First-principles data

Q: What does SevenNet-l3i5 (machine-learned potential) give for monoclinic ordered Ta$_{0.5}$Nb$_{1.5}$O$_5$ [Cm, No. 8]?
A: The formation enthalpy is -2.59 eV atom⁻¹.

Q: What does DFT (PBE) give for a (0001) slab of trigonal In$_2$Li [P$\bar{3}$m1, No. 164] (d$_{slab}$ = 7.2 Å)?
A: The specific surface energy is 0.56 J/m^2.